A substitutional Ge impurity at the O site in rock-salt CaO (6.25% Ge) was studied in r2SCAN, where its lattice constant a equals 4.893 Å, its mean distance from the doped site to its 6 nearest neighbours equals 2.663 Å and its change in volume per atom equals 6.244 %.
The (100) surface of LaPdAgSn2 (P4/nmm) (4.6 Å film) was studied in HSE06, where its density of states within about 0.2 eV of the Fermi level equals 0.569 states/eV per atom.
Within HSE06, a substitutional Lu impurity at the Nb site in Nb4O5 (P42/nmc, No. 137) (1 in 16) is found to have a substitution energy of -1.25 eV.
Within r2SCAN, Pt8Sn (I4/mmm, No. 139) is found to have a volume of 15.7 Å³ per atom.
Within r2SCAN, CsKPb2Br6 (Amm2) is found to have a mean distance from K to its 8 nearest neighbours of 3.475 Å.
A freestanding sheet of Mg2Al2Se5 (P-3m1, No. 164) (1 layer) was studied in r2SCAN, where its theoretical smallest direct gap equals 2.035 eV.
Within vdW-DF3-opt2, Sc2Zr3C4 (C2/m, No. 12) is found to have a density of states within about 0.4 eV of the Fermi level of 0.400 states/eV per atom.
Within HISS, Ru3RhAl4 (100) (I4/mmm, No. 139) (10.5 Å film) is found to have a theoretical band gap of 0.00 eV.
Within HSE06, Mg3Ru2PtSn3 (10-10) (P-62m, No. 189) (19.4 Å film) is found to have a work function of 4.17 eV.
Within PBEsol, Ag2In2S3O (Pm, No. 6) is found to have a density of 5.794 g/cm³, a mean distance to the nearest neighbour of 2.301 Å, a lattice constant a of 6.420 Å, a lattice constant b of 3.672 Å, a lattice constant c of 6.812 Å and a β of the conventional cell of 95.74 °.
A (11-20) film of Ba2AgSi (about 9 Å thick (on the ordered crystal's own axes), with Zn for the outermost Ag) was studied in PBEsol, where its mean distance to the nearest neighbour equals 2.862 Å, its height between the outermost atoms equals 6.847 Å and its distance from a replaced site to the nearest atom of the rest of the film equals 2.382 Å.
Within HSE06, TiTaIr2 (110) (P4/mmm, No. 123) (8.2 Å film) is found to have a density of states within about 0.2 eV of the Fermi level of 0.640 states/eV per atom.